Computed values

r2SCAN predicts that an amorphous Al0.8Mg0.2O1.02N0.25 gate dielectric on GaN (remark: a learned potential made the glass) has a ρ (insulator) of 2.90 g/cm^3 and an electronic contribution to the insulator's dielectric constant of 2.99.

r2SCAN gives the (010) face of ordered Hf0.75Zr0.25O2 (P2, no. 3) a surface energy per unit area of 1.45 J/m^2.

r2SCAN predicts that Y3Si5 on Si(001), with segregated As has an interfacial energy per unit area (γ_int) of 0.899 J/m^2.

r2SCAN gives Ti6SiC4 (Cmcm, no. 63) a density of 4.65 g/cm^3, a ΔE vs. competing phases of 3 meV per atom, a cohesion energy of 6.69 eV per atom and a DOS(E_F) of 0.30 per eV per atom.

r2SCAN+rVV10 gives Fm-3m LiF(100)/Fm-3m Li2S(110), fit 3 a work of separation of 0.333 J/m^2, a shortest interatomic distance across the interface of 2.25 Å and an interface dipole of -1.28 eV.

r2SCAN+rVV10 with HSE06 band edges predicts that the P6_3/mmc Ti2AlC(0001)/I-42d CuGaTe2(103) interface (remark: this method failed a lab check: a barrier's change between two metals on one substrate) has an electron injection barrier of 0.580 eV and a hole injection barrier of 0.620 eV.

r2SCAN+rVV10 gives Fm-3m Pt(111)/Fd-3m LaRu2(111) a work of separation of 3.64 J/m^2, a shortest interatomic distance across the interface of 2.66 Å and a contact potential of 2.90 eV.

r2SCAN+rVV10 predicts that P6_3/mmc NbSe2(0001)/P4mm BaTiO3(100) has a shortest interatomic distance across the interface of 3.39 Å and an interface dipole of 2.52 eV.

r2SCAN+rVV10 gives Fm-3m Au(100)/Pnma CaH2(001), fit 3 (remark: this method failed a lab check: work of separation) a work of separation of 1.28 J/m^2.

r2SCAN+rVV10 predicts that Fm-3m Al(110)/P-1 Ca2V2O7(101), fit 3 (remark: this method failed a lab check: work of separation) has a work of separation of 0.682 J/m^2.

r2SCAN+rVV10 predicts that the LiF(001) (rock salt type)–Sn(100) interface (remark: this method failed a lab check: a work of adhesion's change between two substrates) has a work of separation of 0.290 J/m^2, an adhesion work (no more than twice the surface energy of the metal) of 0.285 J/m^2 and an equilibrium contact angle of 121 °.

r2SCAN+rVV10 with HSE06 band edges predicts that F-43m TiCoSb(110) with a Pnma GeS(001) overlayer has a valence band step from TiCoSb to GeS of 0.151 eV and a conduction band step from TiCoSb to GeS of 0.440 eV.